PBEsol on HSE06 geometries gives a chromium dopant on a titanium site in rutile TiO2 (space group P4_2/mnm) (charge 0, spin 1, about C2 symmetry, nucleus: Ti with 6 O at 1.92 to 2.05 Å, 3.52 Å from the atom with the most spin, mean of 4 alike) (remark: not checked against measurements) a CQ(⁴⁷Ti) of -16.5 MHz.